Calculated properties

crystal	space group	system	measured	method	result
HfVSe$_{4}$	No. 10	2D sheet, N = 2 layers	-	DFT-PBEsol	vacuum work function 5.4 eV
tetragonal YPO$_{4}$	-	-	a = 6.885, c = 5.982 Å, density 4.27 g/cm³ (xenotime)	DFT-PBEsol	lattice parameter a 6.883 Å; length of lattice vector c 6.006 Å; crystal density 4.292 g/cc; average nearest-neighbor distance ⟨d$_{NN}$⟩ 1.673 Å; avg. distance from Y to its 8 NNs 2.331 Å